First-principles data

Task: estimate the PBE0-D3(BJ) result for the gas-phase reaction SiCl4 + H2S → SiCl3(SH) + HCl (remark: not checked against measurements).
Answer: enthalpy change of the reaction at 298 K 28.1 kJ/mol and entropy of reaction, ΔS_rxn (T = 298 K, P = 1 bar) 14 J/(mol K)

Q: What does PBE0-D3(BJ) give for the gas-phase reaction SiI3CH2CHCH2 → CH2CHCH2 + SiI3 (remark: not checked against measurements)?
A: The molar reaction enthalpy at 298 K is 269.1 kJ/mol and the ΔS_reaction (T = 298 K, P = 1 bar) is 173 J/(mol K).

Q: What does ωB97M-V//PBE0-D3(BJ) give for the gas-phase reaction MoH2(EtCp)2 → Mo(EtCp)2 + H2 (remark: not checked against measurements)?
A: The molar reaction enthalpy at 298 K is 106.0 kJ/mol.

Task: estimate the CCSD(T)//PBE0-D3(BJ) result for the gas-phase reaction Ir(EtCp)(CO)2 → Ir(CO)2 + EtCp (remark: not checked against measurements; spin-orbit coupling is treated only roughly).
Answer: molar reaction enthalpy at 298 K 400.6 kJ/mol

Task: estimate the PBE0-D3(BJ)//ωB97X-D3(BJ) result for the oxidative addition Rh(acac)(cod)(g) + SiH₄(g) → RhH(SiH₃)(acac)(cod)(g) (acac: acetylacetonate, cod: 1,5-cyclooctadiene) (remark: the same calculation in ωB97M-V missed its lab check on transition metals' reaction enthalpies; a species has a lower, rearranged form).
Answer: ΔH of reaction at 298 K 12.9 kJ/mol

Task: estimate the PBE0-D3(BJ) result for the gas-phase reaction MoO2Cl2 + H2O → MoO2Cl(OH) + HCl (remark: not checked against measurements).
Answer: enthalpy change of the reaction at 298 K 26.4 kJ/mol and entropy of reaction, ΔS_rxn (T = 298 K, P = 1 bar) 6 J/(mol K)

Task: estimate the rev-vdW-DF2//PBE0-D3(BJ) result for the gas-phase reaction Mo((CH3)3CN)2Cl2 → Mo((CH3)3CN)(NH)Cl2 + CH3C(CH2)CH3 (remark: not checked against measurements).
Answer: molar reaction enthalpy at 298 K 98.6 kJ/mol

Task: estimate the CCSD(T)//PBE0-D3(BJ) result for the gas-phase reaction As(OiPr)3 + H2O → As(OH)(OiPr)2 + iPrOH (remark: not checked against measurements).
Answer: enthalpy change of the reaction at 298 K 8.8 kJ/mol